First-principles data

Compound & Case & Method & Remark & Intrinsic activation energy of the surface step, from the adsorbed reactant [eV] \\
\hline
reaction Co(iPr-dad)* → Co(CH3CH(CH3)NCHCNCH(CH3)CH3)* + H* on Si-terminated CoSi2(111) & iPr-dad: 1,4-diisopropyl-1,4-diazabutadiene & r2SCAN+rVV10//rev-vdW-DF2 & the same calculation in rev-vdW-DF2 missed its lab check; the barrier may be too low, as DFT didn't follow the whole path & 0.89 \\